Computed values

| crystal | symmetry | system | functional | result |
|---|---|---|---|---|
| HgCd₂S₂Se | Imm2, orthorhombic | - | r²SCAN+D3(BJ) | calculated direct gap E_g,dir 0.676 eV |
| LiSn3BiTe5 | - | (11-20) film, about 9 Å thick (on the ordered crystal's own axes) | HSE06 | E_vac − E_CBM 3.83 eV |